Compound	Space group	Theory	Largest spin moment on one atom [μB]
monoclinic Ti4V2Ag3O13	C2/m	PBE+U	1.500